- missing O atom with F added, near the boundary of amorphous HfO2 on amorphous Al2O3, 1.9 Å from interface 1 on the amorphous HfO2 side: HISS (remark: one site in one model; shallow levels aren't counted; a nearby site is lower; a lower state of another sort isn't counted) energetically favored charge state with the Fermi level at the top of the valence band of amorphous HfO2 1 e, stable charge state with the Fermi level at the conduction band minimum of a-HfO2 -1 e
- O vacancy with Mg in place of Hf beside it near the interface of amorphous HfO2 on amorphous SiO2, 1.2 Å from interface 1 on the amorphous HfO2 side: DFT-HSE06 (remark: one site in one model; shallow levels aren't counted; a nearby site is lower; a lower state of another sort isn't counted) energetically favored charge state with the Fermi level at the top of the valence band of amorphous HfO2 0.00 e, stable charge state with the Fermi level at the conduction band minimum of a-HfO2 -2 e